Computed values

Task: estimate the RPBE result for a Mg monomer on Cu(111) (remark: the same calculation in r2SCAN+rVV10 missed its lab check on metal adatoms).
Answer: adatom adsorption energy E_ads (gas-phase atom as zero, negative if bound) -1.348 eV